DFT results

m-ZrO$_2$, chlorine-vacancy pair (ClO–VO), charge -2, spin 1/2, on the O site with 4 Zr at a mean 2.21 Å and the O site with 3 Zr at a mean 2.09 Å, about C1 symmetry, nucleus: Zr with 7 O at 2.05 to 2.40 Å, 5.65 Å from the atom with the most spin
functional: PBEsol on HSE06 geometries
remark: not checked against measurements
⁹¹Zr quadrupole coupling constant C$_Q$: 23.2 MHz

ordered Hf$_{0.5}$Zr$_{0.5}$O$_2$ (space group Pc), hafnium vacancy (VHf), polar orthorhombic phase, Hf and Zr in alternate (001) planes, charge -3, spin 1/2, about C1 symmetry, nucleus: Zr with 7 O at 2.00 to 2.31 Å, 2.14 Å from the atom with the most spin
functional: HSE06
remark: this charge is never the stable one
⁹¹Zr quadrupole coupling constant C$_Q$: 22.8 MHz
asymmetry parameter of the electric-field-gradient (EFG) tensor: 0.70
atomic spin population (Voronoi partitioning): -0.010 electrons
s-orbital spin population in the atom's PAW sphere: -0.003 electrons
d contribution to the site's PAW-sphere spin magnetisation: -0.008 electrons